Simulation summary

Task: estimate the r2SCAN ΔSCF on r2SCAN+rVV10 geometries result for a surface Zr atom (bonded to 7 O; 1.5 Å below the surface's top heavy atom; one of 4 alike) of hydroxylated (001) surface of monoclinic ZrO2 with 7.5 bridging OH groups per nm² (remark: its lab check passed, but had no case like this; less sure for a transition metal in a compound).
Answer: core-level Zr 3d5/2 binding-energy shift (relative to the substrate's own line) 0.14 eV, initial-state part of the Zr 3d5/2 shift (relative to the substrate's own line) -0.05 eV and final-state (screening) part of the Zr 3d5/2 shift (relative to the substrate's own line) 0.19 eV